DFT results

[harmonic transition-state theory on r2SCAN+rVV10//rev-vdW-DF2] the reaction Ru(C6H6)* → Ru(cyclo[CCHCHCHCHCH])* + H* on Ru/Si-terminated CsCl-type RuSi(110) precovered with 14.4 Si per nm², 0.97 nm² cell (remark: the same calculation in rev-vdW-DF2 missed its lab check on clean surfaces' barriers; the surface itself rearranges; the barrier may be too low, as DFT didn't follow the whole path): log10 of the forward rate constant in s⁻¹ at 200 °C = -4.1, log10 of the forward rate constant in s⁻¹ at 300 °C = -1.0, log10 of the forward rate constant in s⁻¹ at 400 °C = 1.2, log10 of the reverse rate constant in s⁻¹ at 300 °C, per site at unit coverages = 0.8
[LDA] antipolar orthorhombic (Pbca) HfO2 with N on 3.12% of the anion sites and compensating vacancies on 1.56% of the O sites, clamped to the polar phase's (111) plane at +2% biaxial strain, in its own lowest orientation, Hf32O61N2 cell (remark: not checked against measurements): minimum pseudocubic lattice parameter = 5.003 Å, pseudocubic lattice parameter b_pc, with a_pc ≤ b_pc ≤ c_pc = 5.064 Å, longest pseudocubic lattice parameter = 5.211 Å
[r²SCAN] orthorhombic titanium disilicide (Cmcm), substitutional Ge impurity at the Si site, lowest-energy inequivalent site: Bader charge on Ge = -0.85 e, Ge site moment, m(Ge) = 0 Bohr magnetons, Ω_rel = 2.6 Å³, shortest Ge-Si interatomic distance = 2.44 Å, shortest Ge-Ti interatomic distance = 2.59 Å
[HSE06] 2H-aluminum nitride, defect pair of a substitutional Li impurity at the Al site and a substitutional Zn impurity at the Al site, charge 0, spin 3/2, about Cs symmetry, nucleus: N with 2 Al at 1.86 Å, 1 Li at 1.96 Å and 1 Zn at 2.04 Å, 3.46 Å from the atom with the most spin: isotropic hyperfine parameter A_iso of ¹⁴N = 5.91 MHz, ¹⁴N anisotropic hyperfine constant b (A∥ = a + 2b) = 10.7 MHz, quadrupolar coupling constant C_Q for nitrogen-14 = 5.52 MHz, asymmetry parameter of the electric-field-gradient (EFG) tensor = 0.04, Voronoi spin population of the atom = 0.700 electrons, integrated s spin density inside the atomic PAW sphere = 0.016 electrons
[optB88-vdW on rev-vdW-DF2 geometries] clean rutile SnO₂ (110) surface, ordered monolayer of the carboxylic acid C7HF5O2 (R-COOH → RCOO* + H*, R = pentafluorophenyl, H* on a surface anion), 1.86 molecules/nm², 2 per cell (remark: this kind of calculation missed its lab check; sensitive to the slab's thickness; such changes were mostly too negative): change in work function after coating, taken as the vacuum-level step with band bending neglected = -1.05 eV
[PBEsol] clean 2×1-reconstructed Si(001) surface, band of the wag of GeH2 bonded to two Ge (one mode per cell) at the reacting site after the step Ge2H6(g) → Ge2H5* + H* (at the two atoms of one dimer (bare Si and bare Ge)), lateral cell size 2.4 nm² (remark: the product may have lower forms): harmonic normal-mode frequency = 545 1/cm
[r2SCAN on HSE06 geometries] alpha-aluminum oxide (R3̄c), defect pair of a substitutional Ca impurity at the Al site and a substitutional Ca impurity at the Al site, charge -1, spin 1/2, about C1 symmetry, nucleus: Al with 6 O at 1.82 to 1.97 Å, 1.92 Å from the atom with the most spin: e²qQ/h of ²⁷Al = 3.68 MHz, Voronoi spin population of the atom = -0.007 electrons
[HSE06 on r2SCAN geometries] amorphous indium zinc oxide with an atomic In:Zn ratio of 2:1, O atom (bonded to 4 In; 3.55 Å from the defect) at an O vacancy holding two H (charge 0; as two H on metals; the missing O was bonded to 2 In and 2 Zn; nearest metals Zn at 2.1 Å, In at 2.3 Å, In at 2.5 Å, In at 3.0 Å and Zn at 3.3 Å) (remark: such values missed their lab check; a learned potential made the glass; includes a lasting rearrangement of the glass; the sign means little, as η is near 1): ¹⁷O quadrupole coupling constant (C_Q) = 1.22 MHz
[HSE06 ΔSCF on r2SCAN geometries] diamond-cubic germanium (Fd3̄m), substitutional Ir dopant, at the measured lattice, charge -1, atom: Ge with 1 Ir at 2.37 Å and 3 Ge at 2.43 Å, 2.4 Å from the defect (remark: such values missed their lab check; the ground state's spin is unsure; one k-point can split like atoms by about 0.3 eV): Ge 2p core-level shift relative to the perfect crystal = -0.85 eV
[rev-vdW-DF2] Zn(C₂H₅)₂ on C₂H₅-precovered Ir(111) (4.8 C₂H₅/nm²), simulation cell of 1.03 nm² in the surface plane (remark: this method missed its lab check on clean surfaces; it may split as it lands): binding energy to the surface (negative if bound) = -0.62 eV
[r2SCAN+rVV10] a shorted capacitor of polar (Pca21) Hf0.5Zr0.5O2 (001) between Si-ended CoSi2(001) electrodes, 8 cation planes thick, ordered alloy, fluorite-type CoSi2 strained to fit the film, abrupt single-domain model, polarization counted from cubic fluorite, with 1 O added for each outermost cation at its top interface, polarized toward the top interface, planes counted from the interface that the polarization points away from (remark: not checked against measurements; the electrode is strained by up to 5.1%; an electrode reconstructed): mean QTAIM charge of the cations in cation plane 1 = 2.58 e, mean QTAIM charge of the cations in cation plane 2 = 2.67 e, mean QTAIM charge of the cations in cation plane 3 = 2.67 e, mean QTAIM charge of the cations in cation plane 4 = 2.67 e, mean QTAIM charge of the cations in cation plane 5 = 2.67 e, mean QTAIM charge of the cations in cation plane 6 = 2.67 e
[HSE06] cubic ordered ZnSe₀.₂₅S₀.₇₅ (P4̄3m), Au interstitial, alloy with an ordered atomic arrangement (remark: a lower state may be missing; a further charge may be stable; this method missed its lab check): highest stable charge state = 1 e, lowest stable charge state q = -1 e
[r2SCAN + one-dimensional multiphonon theory with HSE06 coupling] monoclinic hafnia, defect pair of a substitutional Si impurity at the Hf site and a substitutional Si impurity at the Hf site, μ_tot(q = +1) = 1 μB, μ_tot(q = 0) = 0 μB (remark: the host also self-traps holes; from an extrapolated curve; such values missed their lab check badly, and real capture can be far faster): hole capture cross section by direct multiphonon emission at 300 K for the defect in charge state 0 = 7.4e-18 cm²
[harmonic transition-state theory on RPBE//rev-vdW-DF2] reaction Ti(N(CH3)2)2Cl2* → Ti(N(CH3)2)2Cl* + Cl* on Al-terminated γ-TiAl(110) precovered with 17.5 Al per nm², simulation cell of 1.37 nm² in the surface plane (remark: may be too fast, as any rise to the separated fragments isn't counted; the reactant is unbound in this method, so this means little): log10 of the forward rate constant in s⁻¹ at 200 °C = 12.2, log10 of the forward rate constant in s⁻¹ at 300 °C = 12.4, log10 of the forward rate constant in s⁻¹ at 400 °C = 12.6
[r2SCAN with half a core hole] amorphous phase of In-Ga-Zn-O with 1:3:2 cation stoichiometry, O atom (neighbours Ga at 1.83 Å (which has 4 O), Ga at 1.88 Å (4 O), Zn at 2.03 Å (4 O)), pristine structure from quench run 6, 1 eV line broadening, absolute energy scale set by the measured peak of ZnO (remark: such values missed their lab check; a learned potential made the glass): photon energy at which the O K-edge absorption cross section first reaches 0.25 Mb = 533.01 eV, absorption-weighted mean photon energy ⟨E⟩ at the O K edge from 528 to 548 eV = 538.96 eV, O K-edge NEXAFS peak position (1st of 2) = 535.0 eV, energy of the 2nd of 2 maxima in the oxygen K-edge X-ray absorption spectrum = 537.5 eV
[harmonic transition-state theory on rev-vdW-DF2] elementary step Co(CO)₃(NO)* → Co(CO)₂(NO)* + CO* on CoSi(100) (Co/Si termination) precovered with 5.1 CH₃ per nm², simulation cell of 1.17 nm² in the surface plane (remark: this method missed its lab check on clean surfaces' barriers; the barrier may be too high, as the path starts above the reactants' lowest state; the layer rearranges into a higher form than its reference, and a lower one may exist; any barrier to entering the layer is left out; may be too fast, as any rise to the separated fragments isn't counted): log10(s_r) at 300 °C, with s_r the reactive sticking coefficient without blocking by the layer = 0.0
[PBEsol ΔSCF on HSE06 geometries] amorphous Al2O3 on amorphous InGaZnO4, O atom (bonded to 1 Al at 1.76 Å, 1 Ga at 1.81 Å and 1 Zn at 2.04 Å; 4.7 Å from the defect's centre; 0.1 Å into the amorphous InGaZnO4 from the interface) at an O vacancy (charge 0; 0.2 Å into the amorphous InGaZnO4 from the interface) in a stack (remark: atoms' shifts narrowly missed their lab check; one small model of the interface): O 1s CLS vs. mean BE inside defect-free a-InGaZnO₄ = 0.39 eV, initial-state component of the O 1s binding-energy shift, referenced to the average peak position inside the pristine a-InGaZnO₄ = -0.37 eV, final-state contribution to the O 1s core-level shift relative to the mean line inside defect-free amorphous InGaZnO₄ = 0.76 eV
[HSE06-D3//r2SCAN+rVV10] F₂ adsorbed on fluorinated bixbyite In₂O₃(111) with 3.4 bridging F per nm², adsorbed without dissociation, 0.56/nm² (remark: not checked against measurements; at best metastable, as a reacted form is lower in r2SCAN+rVV10): ΔE_ads (negative means binding) = 0.15 eV
[ωB97M-V/SMD//B3LYP-D4] Si–O bond cleavage in Si(OSiH₃)F₂-OSiH₃ (a cluster model of SiO₂) by HF₂⁻ in aqueous solution, 6 additional explicit water molecules, 1 M etchant, associative mechanism (remark: this method missed its lab check): electronic energy of INT3 (adduct) relative to the separated reactants = -82.1 kJ/mol, electronic energy of TS4 (Si–O bond cleavage) relative to the separated reactants = -65.1 kJ/mol, E_el(product complex) − E_el(separated reactants) = -72.3 kJ/mol
[ωB97M-V/C-PCM//B3LYP-D4] aqueous cleavage of the Si-Si bond of Si(OH)3-SiH2PH2 (a cluster model of phosphorus-doped silicon) by F⁻, explicit solvation by 3 further H2O, 1 mol dm⁻³ etchant, associative mechanism as an alternative to the lowest route found (remark: this method missed its lab check): Gibbs free energy barrier at 25 °C (largest rise from the reactants or any preceding minimum) = 36.2 kJ/mol
[HSE06 ΔSCF on r2SCAN+rVV10 geometries] clean GaN(101̄0) slab, F atom (in F5W; bonded to W; F-W 1.88 Å) of the adsorbed product of the step WF6 → WF5* + F*, coverage 1.01 × 10¹⁴ cm⁻² (remark: not checked against measurements; the product may have lower forms; less sure, as electrons probably drifted into a level that the hole pulls down): F 1s BE shift (reference: F attached to W in WF₆ vapor) = -3.92 eV
[r2SCAN on HSE06 geometries] InGaZnO4 (P2/m), N on O's site next to N on O's site, Ga and Zn ordered in rows, charge +2, spin 1, on the O site with 2 Ga and 2 Zn at a mean 1.99 Å and the O site with 3 In and 1 Zn at a mean 2.12 Å, about C1 symmetry, nucleus: N with 1 N at 1.29 Å, 1 Ga at 2.00 Å and 2 Zn at 2.08 to 2.19 Å, part of the defect, 1.29 Å from the atom with the most spin (remark: the ground state is unsure): quadrupolar coupling constant C_Q for nitrogen-14 = 1.37 MHz, Voronoi spin population of the atom = 0.668 electrons
[HSE06 ΔSCF on r2SCAN geometries] amorphous indium zinc oxide with an atomic In:Zn ratio of 5:1, O atom (neighbours Zn at 1.98 Å (which has 5 O), Zn at 2.02 Å (4 O), In at 2.11 Å (6 O), In at 2.40 Å (6 O)), pristine structure from quench run 7 (remark: not checked against measurements; a learned potential made the glass): core-electron binding energy shift ΔCEBE of O 1s from the O mean in the defect-free film = -0.20 eV
[transition-state theory on PBEsol] Mn/Pt(111) (single adatom, 1.5% biaxial tensile strain) (remark: not checked against measurements; only a scale, as the barrier is under 3 kT): surface-diffusion hop rate per path, lowest-barrier direction, 400 °C = 1.8e+11 s⁻¹